At the transition-state theory on r2SCAN-D4//PBE0-D3(BJ) level, the gas-phase reaction In(nPr)3 → InH(nPr)2 + propene (remark: not checked against measurements) shows a log10(k∞/s⁻¹) at 200 °C of -0.2, a log10(k∞/s⁻¹) at 300 °C of 2.3 and a log10(k∞/s⁻¹) at 400 °C of 4.0.
According to transition-state theory on ωB97M-V//PBE0-D3(BJ), the gas-phase reaction SiH3(iPr) → SiH2 + C3H8 (remark: not checked against measurements) has a log10(k∞/s⁻¹) at 200 °C of -18.2, a log10(k∞/s⁻¹) at 300 °C of -12.6 and a log10(k∞/s⁻¹) at 400 °C of -8.7.